DFT results

Formula & Case & Method & Calculated bandgap energy [eV] & observed \\
\hline
NiAs-type manganese(II) selenide & (0001) biaxial strain, ε = +2% & DFT-r2SCAN & 1.2 & unstrained MnSe (NaCl type, Fm-3m): band gap = 2.5 eV \\
Bi$_{2}$PbTe$_{4}$ & freestanding sheet & DFT-r2SCAN & 1.3 & - \\